r2SCAN+rVV10 with HSE06 band edges predicts that P63mc ZnO(0001)B on P-3m1 ZrSe2(0001), fit 2 has a barrier height for holes going from ZnO to ZrSe2 of -0.393 eV and a barrier height for electrons going from ZrSe2 to ZnO of 1.28 eV.

r2SCAN+rVV10 predicts that cubic zinc selenide (110) covered by rhombohedral molybdenum diboride (10-14) (remark: this method failed a lab check: work of separation) has a work per unit area to separate the interface into two free surfaces of 0.993 J m⁻².

r2SCAN+rVV10 gives hexagonal cadmium selenide (10-10) covered by cubic lithium chloride (100), lattice match 2 a work per unit area to separate the interface into two free surfaces of 0.304 J m⁻², a shortest nearest-neighbour distance across the interface of 2.64 Å and a potential step due to the interface dipole of -0.666 eV.

r2SCAN+rVV10 gives tetragonal strontium orthotitanate (001) covered by tetragonal zinc tin phosphide (100) a work per unit area to separate the interface into two free surfaces of 0.345 J m⁻², a shortest nearest-neighbour distance across the interface of 1.66 Å and a potential step due to the interface dipole of 3.23 eV.